Simulation summary

r2SCAN, against HSE06's band edges gives interstitial Na in BaPrAlTiO6 [P21/m] (remark: 4f levels left out) a depth of the donor charge transition level from the CBM of 0.62 eV and a min(E_T − E_V, E_C − E_T) for the deepest defect level of 0.62 eV.
r2SCAN, against HSE06's band edges predicts that a F dopant on an O site (F_O) in MgHfB2O6 [R-3] has a depth of the donor charge transition level from the CBM of 1.35 eV and a depth of the deepest energy level introduced by fluorine of 1.35 eV.
r2SCAN, against HSE06's band edges gives interstitial Cl in SrAlSi5O2N7 [P1] a depth of the donor charge transition level from the CBM of 3.27 eV, a min(E_T − E_V, E_C − E_T) for the deepest defect level of 1.79 eV and an acceptor energy level E_A measured from the top of the valence band of 1.79 eV.
r2SCAN, against HSE06's band edges predicts that an interstitial H atom (H_i) in Cu3LaS3 [R-3c] has a depth of the donor charge transition level from the CBM of 0.45 eV, a min(E_T − E_V, E_C − E_T) for the deepest defect level of 0.39 eV, an acceptor energy level E_A measured from the top of the valence band of 0.70 eV and a defect formation energy of interstitial hydrogen in the +1 charge state for E_F at the top of the valence band of 0.84 eV.
r2SCAN+rVV10, against HSE06's band edges gives an interstitial H atom (H_i) in SnAl4Sb2Te [I-4] a depth of the donor charge transition level from the CBM of 0.87 eV, an acceptor energy level E_A measured from the top of the valence band of 0.58 eV, a min(E_T − E_V, E_C − E_T) for the deepest defect level of 0.58 eV and a defect formation energy of interstitial hydrogen in the +1 charge state for E_F at the top of the valence band of 0.78 eV.
r2SCAN, against HSE06's band edges gives a Ga dopant on a Ge site (Ga_Ge) in GeO [P212121] a depth of the donor charge transition level from the CBM of 1.41 eV, a min(E_T − E_V, E_C − E_T) for the deepest defect level of 0.60 eV and a dopant acceptor level above the VBM of 0.60 eV.
r2SCAN, against HSE06's band edges predicts that an interstitial H atom (H_i) in AlInO3 [P63mc] has a depth of the donor charge transition level from the CBM of 0.17 eV, an acceptor energy level E_A measured from the top of the valence band of 3.81 eV, a min(E_T − E_V, E_C − E_T) for the deepest defect level of 0.17 eV and a defect formation energy of the +1 hydrogen interstitial at the valence band edge with respect to gaseous H2 of -1.67 eV.
r2SCAN, against HSE06's band edges predicts that an interstitial H atom (H_i) in zincblende ZnS has a depth of the donor charge transition level from the CBM of 1.21 eV, a min(E_T − E_V, E_C − E_T) for the deepest defect level of 1.21 eV, an acceptor energy level E_A measured from the top of the valence band of 2.16 eV and a defect formation energy of interstitial hydrogen in the +1 charge state for E_F at the top of the valence band of 0.44 eV.
r2SCAN+rVV10, against HSE06's band edges gives an interstitial H atom (H_i) in TbTlS2 [R-3m] (remark: 4f levels left out) a depth of the donor charge transition level from the CBM of 1.29 eV, an acceptor energy level E_A measured from the top of the valence band of 0.83 eV and a min(E_T − E_V, E_C − E_T) for the deepest defect level of 0.83 eV.
r2SCAN, against HSE06's band edges gives a F dopant on a N site (F_N) in Al4Be3N6 [P63/mmc] a depth of the donor charge transition level from the CBM of 1.18 eV and a depth of the deepest energy level introduced by fluorine of 1.18 eV.
r2SCAN, against HSE06's band edges gives a Cr dopant on a Ge site (Cr_Ge) in Ba3Ge8Si4O27 [C2] a depth of the donor charge transition level from the CBM of 3.35 eV, an acceptor energy level E_A measured from the top of the valence band of 3.73 eV and a min(E_T − E_V, E_C − E_T) for the deepest defect level of 2.18 eV.
r2SCAN, against HSE06's band edges gives a N dopant on an O site (N_O) in Ba2Si3O8 [P21] a depth of the donor charge transition level from the CBM of 6.22 eV, a min(E_T − E_V, E_C − E_T) for the deepest defect level of 2.16 eV and a dopant acceptor level above the VBM of 2.16 eV.